First-principles data

According to DFT (PBE), PdCuIn intermetallic (P3m1, #156) (lattice fixed to that of AgCuIn) has a mean distance to the nearest neighbour of 2.759 Å and a mean distance from the Pd site to its 14 nearest neighbours of 3.022 Å.

At the DFT (PBEsol) level, the titanium hafnium niobium oxide TiHf₂NbO₈ (Pmmm, #47) (under biaxial strain of +2.4% in the (100) plane, other dimensions fixed) shows a mean distance to the nearest neighbour of 2.059 Å, a shortest distance from Hf to its first shell of neighbours of 2.054 Å and a longest distance from Hf to its first shell of neighbours of 2.114 Å.

According to DFT (PBEsol), theta-aluminum oxide (under biaxial strain of -3% in the (001) plane, other dimensions fixed) has a mean distance to the nearest neighbour of 1.766 Å, a shortest distance from O to its first shell of neighbours of 1.738 Å and a longest distance from O to its first shell of neighbours of 1.938 Å.

According to DFT (PBEsol), Cd4 S3 Te1 (P4̄3m, #215) (+2.4% [111] uniaxial strain, lateral dimensions fixed) has a mean distance to the nearest neighbour of 2.593 Å, a shortest distance from S to its first shell of neighbours of 2.565 Å and a longest distance from S to its first shell of neighbours of 2.579 Å.

At the DFT (PBEsol) level, the niobium tantalum oxide Nb₃TaO₈ (C222, #21) (sheared by +0.75% between the [100] and [001] axes) shows a mean distance to the nearest neighbour of 1.988 Å, a shortest distance from O to its first shell of neighbours of 1.958 Å and a longest distance from O to its first shell of neighbours of 2.212 Å.

According to DFT (PBEsol), TiNbCu₃ intermetallic (I4mm, #107) (sheared by +2.25% between the [110] and [001] axes) has a mean distance to the nearest neighbour of 2.530 Å, a shortest distance from Cu to its first shell of neighbours of 2.471 Å and a longest distance from Cu to its first shell of neighbours of 3.233 Å.

According to DFT (PBEsol), Cr2O3 (R-3c) (-2.25% uniaxial strain along [0001], other dimensions held) has a mean distance to the nearest neighbour of 1.924 Å, a shortest distance from Cr to its first shell of neighbours of 1.924 Å and a longest distance from Cr to its first shell of neighbours of 1.987 Å.

At the DFT (PBEsol) level, the barium mercury arsenide BaHg₂As₂ (I4/mmm, #139) (+2.4% [110] uniaxial strain, lateral dimensions fixed) shows a mean distance to the nearest neighbour of 2.911 Å, a shortest distance from Hg to its first shell of neighbours of 2.896 Å and a longest distance from Hg to its first shell of neighbours of 3.289 Å.

At the DFT (PBE) level, an atomically thin sheet of Br4 Cr2 Fe1 In1 O4 (lattice fixed to that of InCr₂FeO₄Cl₄) shows a mean distance to the nearest neighbour of 2.195 Å, a height between the outermost atoms of 5.694 Å and a mean distance from the Br site to its 2 nearest neighbours of 2.542 Å.

According to r2SCAN meta-GGA, the hafnium tantalum carbide HfTaC₂ (Pm, #6) (sheared by +1.5% between the [001] and [010] axes) has a mean distance to the nearest neighbour of 2.248 Å, a shortest distance from Hf to its first shell of neighbours of 2.272 Å and a longest distance from Hf to its first shell of neighbours of 2.321 Å.

At the DFT (PBEsol) level, Br1 Cl1 Cs2 (P4/mmm, #123) (under biaxial strain of +3.6% in the (001) plane, other dimensions fixed) shows a mean distance to the nearest neighbour of 3.667 Å, a shortest distance from Cs to its first shell of neighbours of 3.648 Å and a longest distance from Cs to its first shell of neighbours of 4.303 Å.

At the DFT (PBE) level, the magnesium lead zinc telluride MgPb₂Zn₅Te₈ (P3m1, #156) (lattice fixed to that of MgCd₂Zn₅Te₈) shows a mean distance to the nearest neighbour of 2.684 Å and a mean distance from the Pb site to its 4 nearest neighbours of 3.041 Å.